Crystal; Symmetry; System; Functional; Average outward displacement of the defect's nearest neighbors [Å]; Largest displacement of a host atom [Å]
tantalum germanide (Ta₅Ge₃); Fmmm; neutral Ta vacancy defect (VTa) (4-fold site), cell size N_atoms = 32; GGA-PBE; -0.263; 0.265